Computed values

r2SCAN run on fcc Cu Σ3(112)[1-10] symmetrical tilt grain boundary with Ge solute, lowest-energy site, one solute atom per 0.63 nm² finished: shortest Ge-Cu distance from the solute = 2.47 Å, Bader charge of solute Ge = -0.03 e, Voronoi volume VV of solute Ge = 11.9 Å³